{"compound": "aminated monoclinic HfO2(001), with 3.8 bridging NH2 and 3.8 bridging OH per nm², then modified (NH2 replaced by Br: 2.8 per nm²)", "system": "recoil ejection of Br from the surface, 5.984 eV primary knock-on atom Br, 0.15 Å deeper than the outermost atom, 2 Br–Hf bonds to the slab, directed along the normal toward vacuum, 1.06 nm² cell, 0 K, one simulation", "method": "r2SCAN molecular dynamics", "magnetic moment within the Br's atomic spheres (at 14.8 fs) [μB]": 0.00, "magnetic moment within the Br's atomic spheres (at 28.3 fs) [μB]": 0.00, "magnetic moment within the Br's atomic spheres (at 43.3 fs) [μB]": 0.00, "magnetic moment within the Br's atomic spheres (at 61.3 fs) [μB]": 0.00, "magnetic moment within the Br's atomic spheres (at 79.3 fs) [μB]": 0.00, "magnetic moment within the Br's atomic spheres (at 98.8 fs) [μB]": 0.00}